## ZnGa3 (P4_2/mnm)
r2SCAN results
density: 5.95 g/cm³
crystal binding energy relative to isolated atoms: 2.30 eV per atom
density of states at the Fermi level: 0.318 per eV per atom

## calcium diazenide (I4/mmm)
r2SCAN results
magnetic moment: 0.00 μ_B/atom

## Hf3As2Se9 (P31m), carriers: electrons
HSE06 with spin-orbit coupling where it matters, at 300 K results
electron density-of-states effective mass (HSE06): 3.04 m_0

## Mg3MoAs2S2 (P6_3/mmc)
r2SCAN results
calculated band gap: 0.45 eV

## LaY(BO3)2 (P2_1/c)
r2SCAN results
volume: 11.7 Å^3/atom

## BaSr2PbTe4 (Pmmm), temperature: 600, bands: hse06, doping: 21
Boltzmann transport at a constant relaxation time (r2SCAN's bands fitted to HSE06's, with spin-orbit coupling) results
Seebeck coefficient at 600 K and an electron concentration of 10²¹ cm⁻³ in the constant relaxation time approximation: -32 uV/K
electron conductivity effective mass at n = 10²¹ cm⁻³ and 600 K: 0.35 m_0
complexity factor N_v*K* for n-type doping of 10²¹ carriers/cm³ at 600 K: 1.9
peak thermoelectric power factor (PF) for electrons at 600 K with a constant relaxation time of 10 fs: 51.2 μW/(cm K²)
maximum n-type power factor along the best axis at 600 K (τ = 10 fs): 149.0 μW/(cm K²)
ratio of the maximum n-type power factor along the best axis to the worst-axis power factor at the same carrier concentration and 600 K: 103.9

## HgAl2SiAs4 (I-4)
G0W0 with spin-orbit coupling results
calculated band gap: 1.53 eV

## C40 tantalum digermanide
PBEsol results
magnetic moment: 0.00 μ_B/atom

## LiHfS2 (P6_3/mmc), wavelength: 633, thickness: 10
r2SCAN results
absolute reflectance anisotropy between polarizations at 633 nm: 8 points

## LuGaO3 (P6_3/mmc), (10-10) face
r2SCAN results
γ_surf: 1.12 J/m2

## pyrite platinum pernitride
r2SCAN results
volume: 9.3 Å^3/atom

## LaMoO4 (C2/c)
r2SCAN+U results
calculated band gap: 1.12 eV